{"formula": "Co diffusion along the coincidence interface of Cu(111) with two sheets of graphene", "case": "12:13 surface unit cell match, twist angle 16.1°, graphene strain -1.5% and -1.5%", "xc": "rev-vdW-DF2", "remark": "the same calculation in r2SCAN missed its lab check; an idealized interface", "energy of substitutional Co relative to the lowest-energy Co configuration there [eV]": 0.00, "energy of the Co–vacancy pair on the Cu lattice sites above the Co ground-state configuration there [eV]": 0.83, "ΔE of the Co interstitial or interstitialcy vs. the most stable Co configuration there [eV]": 0.63}